- gas-phase negative ion formation via e⁻ + AsH$_{2}$(NiPr$_{2}$) → AsH(NiPr$_{2}$)⁻ + H: CCSD(T)//ωB97X-D3(BJ) (remark: not checked against measurements) minimum energy thermochemically required for the reaction at 0 K 1.85 eV
- gas-phase dissociative ionization e⁻ + W(CO)5(SMe2) → W(CO)5 + Me2S⁺ + 2 e⁻: ωB97M-V//ωB97X-D3(BJ) (remark: not checked against measurements) minimum energy thermochemically required for the reaction at 0 K 10.15 eV
- gas-phase dissociative electron attachment e⁻ + Hf(OMe)4(OMe2) → Hf(OMe)4⁻ + Me2O: r²SCAN-D4//ωB97X-D3(BJ) (remark: not checked against measurements) minimum energy thermochemically required for the reaction at 0 K 1.08 eV
- the gas-phase dissociative ionization e⁻ + VHEt3 → VEt3 + H⁺ + 2 e⁻: ωB97M-V//ωB97X-D3(BJ) (remark: not checked against measurements) minimum energy thermochemically required for the reaction at 0 K 15.56 eV
- gas-phase ion-pair formation e⁻ + TeMe(OSiMe3) → TeMe⁻ + OSiMe3⁺ (rearranged) + e⁻: r²SCAN-D4//ωB97X-D3(BJ) (remark: not checked against measurements) minimum energy thermochemically required for the reaction at 0 K 7.11 eV
- gas-phase dissociative ionization e⁻ + InMe3(OMe2) → InMe2(OMe2)⁺ + CH3 + 2 e⁻: CCSD(T)//ωB97X-D3(BJ) (remark: not checked against measurements) minimum energy thermochemically required for the reaction at 0 K 7.87 eV
- gas-phase dissociative ionization e⁻ + Ru(NH2)(hfac)(CO)2 → Ru(NH2)(CO)2 + hfac⁺ (rearranged) + 2 e⁻, hfac: hexafluoroacetylacetonato: PBE0-D3(BJ)//ωB97X-D3(BJ) (remark: not checked against measurements) minimum energy thermochemically required for the reaction at 0 K 13.58 eV
- gas-phase dissociative ionization e⁻ + VEt3(OH) → VEt2(OH)⁺ (rearranged) + C2H5 + 2 e⁻: ωB97M-V//ωB97X-D3(BJ) (remark: not checked against measurements) minimum energy thermochemically required for the reaction at 0 K 8.50 eV
- gas-phase dissociative electron attachment e⁻ + GeMe3(NMe2) → GeMe3 + NMe2⁻: CCSD(T)//ωB97X-D3(BJ) (remark: not checked against measurements) minimum energy thermochemically required for the reaction at 0 K 2.86 eV
- gas-phase dissociative ionization SeH(hmds) + e⁻ → SeH + hmds⁺ (rearranged) + 2 e⁻, hmds: bis(trimethylsilyl)amido: ωB97M-V//ωB97X-D3(BJ) (remark: not checked against measurements) minimum energy thermochemically required for the reaction at 0 K 8.09 eV
- gas-phase dissociative ionization e⁻ + Co(CO)2(NO)(PMe3) → Co(CO)2(PMe3) + NO⁺ + 2 e⁻: B2GP-PLYP-D3(BJ)//ωB97X-D3(BJ) (remark: not checked against measurements; spin-contaminated) minimum energy thermochemically required for the reaction at 0 K 11.52 eV
- gas-phase dissociative electron attachment e⁻ + Ti(NMe2)3(SMe) → Ti(NMe2)3⁻ + SMe: PBE0-D3(BJ)//ωB97X-D3(BJ) (remark: not checked against measurements; a ground state's spin is unsure) minimum energy thermochemically required for the reaction at 0 K 3.24 eV
- gas-phase dissociative ionization e⁻ + Sn(iPr)(NMe2) → Sn(iPr) + NMe2⁺ (rearranged) + 2 e⁻: ωB97M-V//ωB97X-D3(BJ) (remark: not checked against measurements) minimum energy thermochemically required for the reaction at 0 K 8.45 eV
- gas-phase dissociative electron attachment e⁻ + MgCl(NEtMe) → Mg(NEtMe)⁻ + Cl: r²SCAN-D4//ωB97X-D3(BJ) (remark: not checked against measurements) minimum energy thermochemically required for the reaction at 0 K 3.82 eV
- gas-phase dissociative electron attachment e⁻ + CoCp(NCMe) → CoCp⁻ + MeCN, NCMe: acetonitrile: r²SCAN-D4//ωB97X-D3(BJ) (remark: not checked against measurements; a ground state's spin is unsure; a structure keeps a stray imaginary mode) minimum energy thermochemically required for the reaction at 0 K 0.98 eV
- gas-phase dissociative electron attachment e⁻ + MnCp(CO)2(OH2) → MnCp(CO)(OH2)⁻ (as loosely held pieces) + CO: ωB97M-V//ωB97X-D3(BJ) (remark: not checked against measurements; the double hybrid and the other functionals disagree; spin-contaminated) minimum energy thermochemically required for the reaction at 0 K 0.49 eV
- the gas-phase dissociative ionization e⁻ + Mg(OH)(OtBu) → Mg(OtBu) + OH⁺ + 2 e⁻: CCSD(T)//ωB97X-D3(BJ) (remark: not checked against measurements) minimum energy thermochemically required for the reaction at 0 K 17.63 eV
- the gas-phase ion-pair formation e⁻ + CoCp(NCMe) → Co(NCMe)⁺ + Cp⁻ + e⁻, NCMe: acetonitrile: ωB97M-V//ωB97X-D3(BJ) (remark: not checked against measurements; a ground state's spin is unsure) minimum energy thermochemically required for the reaction at 0 K 7.38 eV
- gas-phase dissociative ionization e⁻ + CrCp(CO)(NO) → Cr(CO)(NO)⁺ + Cp + 2 e⁻: ωB97M-V//ωB97X-D3(BJ) (remark: not checked against measurements; spin-contaminated) minimum energy thermochemically required for the reaction at 0 K 10.59 eV
- gas-phase dissociative electron attachment e⁻ + Ti(NEt2)4 → Ti(NEt2)3 + NEt2⁻: r²SCAN-D4//ωB97X-D3(BJ) (remark: not checked against measurements) minimum energy thermochemically required for the reaction at 0 K 2.61 eV
- gas-phase ion-pair formation e⁻ + Cr(CO)4(PMe3) → Cr(CO)3(PMe3)⁻ + CO⁺ + e⁻: ωB97M-V//ωB97X-D3(BJ) (remark: not checked against measurements; a ground state's spin is unsure) minimum energy thermochemically required for the reaction at 0 K 15.02 eV
- gas-phase dissociative electron attachment e⁻ + Co(NH2)(iPr-amd) → Co(iPr-amd) + NH2⁻, iPr-amd: N,N'-diisopropylacetamidinato: PBE0-D3(BJ)//ωB97X-D3(BJ) (remark: not checked against measurements) minimum energy thermochemically required for the reaction at 0 K 3.11 eV
- gas-phase ion-pair formation e⁻ + GeMe3(NMe2) → GeMe2(NMe2)⁺ + CH3⁻ + e⁻: CCSD(T)//ωB97X-D3(BJ) (remark: not checked against measurements) minimum energy thermochemically required for the reaction at 0 K 8.94 eV
- the gas-phase ion-pair formation e⁻ + MoFCl5 → MoCl5⁺ + F⁻ + e⁻: CCSD(T)//ωB97X-D3(BJ) (remark: not checked against measurements; some of this molecule's thresholds have a large triples correction) minimum energy thermochemically required for the reaction at 0 K 8.62 eV